First-principles data

According to r2SCAN+rVV10, Pb2BI7 (P1) has a density of 4.66 g/cm3, an energy above the convex hull of competing phases of 34 meV/atom and an atomisation energy per atom of 2.70 eV per atom. According to r2SCAN meta-GGA, ScPd2Bi (Fm-3m) has a density of 10.30 g/cm3, an energy above the convex hull of competing phases of 113 meV/atom, an atomisation energy per atom of 4.31 eV per atom and a N(EF) of 0.32 per eV per atom. According to r2SCAN+rVV10, PbGe2O6 (P-31m) has a density of 7.73 g/cm3, an energy above the convex hull of competing phases of 6 meV/atom and an atomisation energy per atom of 4.76 eV per atom. According to r2SCAN+rVV10, BaBeSi (P63/mmc) has a density of 4.00 g/cm3, an energy above the convex hull of competing phases of 127 meV/atom, an atomisation energy per atom of 3.89 eV per atom and a N(EF) of 0.34 per eV per atom. At the r2SCAN+rVV10 level, PbBr3 (P2_1/c) shows a density of 5.78 g/cm3, an energy above the convex hull of competing phases of 49 meV/atom and an atomisation energy per atom of 2.63 eV per atom. According to r2SCAN meta-GGA, Ca2BeH6 (Fm-3m) has a density of 1.98 g/cm3 and an atomisation energy per atom of 2.92 eV per atom. According to r2SCAN+rVV10, Y2HgSe4 (P-3m1) has a density of 5.63 g/cm3, an energy above the convex hull of competing phases of 89 meV/atom and an atomisation energy per atom of 4.44 eV per atom. According to r2SCAN meta-GGA, hexagonal close-packed Zn has a density of 7.57 g/cm3, an energy above the convex hull of competing phases of 0 meV/atom, an atomisation energy per atom of 1.47 eV per atom and a N(EF) of 0.18 per eV per atom. When Zn (P63/mmc) is measured, the density is 7.14 g/cm³ (hcp, 293 K) and the cohesive energy is 31.25 kcal/mol (heat of atomisation at 298 K). According to r2SCAN+rVV10, CaLaRh2Si2 (P4/nmm) has a density of 6.07 g/cm3, an atomisation energy per atom of 5.57 eV per atom and a N(EF) of 0.362 per eV per atom. At the r2SCAN meta-GGA level, Na2ZnS2 (Ibam) shows a density of 2.79 g/cm3, an energy above the convex hull of competing phases of 10 meV/atom and an atomisation energy per atom of 3.08 eV per atom. According to r2SCAN meta-GGA, AgCdSb2O7 (Imma) has a density of 7.03 g/cm3, an energy above the convex hull of competing phases of 9 meV/atom and an atomisation energy per atom of 3.92 eV per atom. At the r2SCAN meta-GGA level, La2ScInO6 (R3) shows a density of 6.42 g/cm3 and an atomisation energy per atom of 6.42 eV per atom. At the r2SCAN meta-GGA level, EuPd2PtP (P4/nmm) shows a density of 10.80 g/cm3, an energy above the convex hull of competing phases of -15 meV/atom, an atomisation energy per atom of 4.84 eV per atom and a N(EF) of 0.91 per eV per atom. According to r2SCAN meta-GGA, HfNF (P21/c) has a density of 9.45 g/cm3, an energy above the convex hull of competing phases of -56 meV/atom and an atomisation energy per atom of 6.86 eV per atom. At the r2SCAN+rVV10 level, ordered InBr0.5Cl0.5 (Fm-3m) shows a density of 5.02 g/cm3, an energy above the convex hull of competing phases of 59 meV/atom and an atomisation energy per atom of 2.84 eV per atom. According to vdW-DF-cx, LaHCl (R-3m) has a density of 4.38 g/cm3, an energy above the convex hull of competing phases of -17 meV/atom and a N(EF) of 0.19 per eV per atom. According to r2SCAN meta-GGA, ordered Cs0.5Li1.5Pt3 (P-62m) has a density of 11.21 g/cm3, an atomisation energy per atom of 4.48 eV per atom and a N(EF) of 0.287 per eV per atom. At the DFT (PBE) level, PdCu7 (Fm-3m) shows a density of 9.20 g/cm3, an energy above the convex hull of competing phases of 2 meV/atom, an atomisation energy per atom of 3.59 eV per atom and a N(EF) of 0.27 per eV per atom. At the r2SCAN+rVV10 level, Y3AsO6 (P-1) shows a density of 4.81 g/cm3 and an atomisation energy per atom of 6.54 eV per atom. At the optB86b-vdW level, BiSbBr6 (P312) shows a density of 4.90 g/cm3 and an energy above the convex hull of competing phases of 2 meV/atom. At the r2SCAN meta-GGA level, SrB4O7 (Pmn2_1) shows a density of 4.01 g/cm3, an energy above the convex hull of competing phases of -24 meV/atom and an atomisation energy per atom of 6.69 eV per atom. Experiment gives it a density of 4 g/cm³. According to r2SCAN meta-GGA, YNi2Si3 (I4/mmm) has a density of 5.36 g/cm3, an atomisation energy per atom of 5.28 eV per atom and a N(EF) of 0.47 per eV per atom. According to r2SCAN meta-GGA, Ba2HIO6 (Cm) has a density of 5.61 g/cm3, an energy above the convex hull of competing phases of 1 meV/atom and an atomisation energy per atom of 4.23 eV per atom. At the r2SCAN meta-GGA level, LaBi2 (Cmcm) (without spin polarization) shows a density of 9.49 g/cm3, an atomisation energy per atom of 3.68 eV per atom and a N(EF) of 0.431 per eV per atom. At the r2SCAN meta-GGA level, Sc2CSe (P6_3/mmc) shows a density of 4.59 g/cm3, an energy above the convex hull of competing phases of -68 meV/atom, an atomisation energy per atom of 5.94 eV per atom and a N(EF) of 0.05 per eV per atom. According to r2SCAN+rVV10, CdAlBSe4 (I-4) has a density of 4.98 g/cm3, an energy above the convex hull of competing phases of 34 meV/atom and an atomisation energy per atom of 3.79 eV per atom. At the r2SCAN+rVV10 level, La2GeCl2 (R-3m) shows a density of 4.57 g/cm3, an energy above the convex hull of competing phases of 18 meV/atom and an atomisation energy per atom of 5.03 eV per atom. According to r2SCAN+rVV10, calcite CaCO3 (R-3c) has a density of 2.75 g/cm3, an energy above the convex hull of competing phases of 10 meV/atom and an atomisation energy per atom of 6.17 eV per atom. Measurements on it find a density of 2.712 g/cm³ (calcite, 298 K, X-ray density) and a cohesive energy of 2849.3 kJ/mol (298 K, enthalpy of atomisation at 298.15 K). According to r2SCAN meta-GGA, ZrGaSn (Cmmm) has a density of 7.52 g/cm3, an energy above the convex hull of competing phases of 58 meV/atom, an atomisation energy per atom of 4.40 eV per atom and a N(EF) of 0.28 per eV per atom. According to DFT (PBE), BaCu2 (P6/mmm) has a density of 5.82 g/cm3, an atomisation energy per atom of 3.01 eV per atom and a N(EF) of 0.45 per eV per atom. According to r2SCAN meta-GGA, Sr3O(CO4) (Pnma) (no spin) has a density of 4.84 g/cm3 and an atomisation energy per atom of 5.64 eV per atom. According to r2SCAN meta-GGA, Na4Pt2B (I4/mmm) has a density of 4.31 g/cm3, an energy above the convex hull of competing phases of 109 meV/atom, an atomisation energy per atom of 3.32 eV per atom and a N(EF) of 0.27 per eV per atom.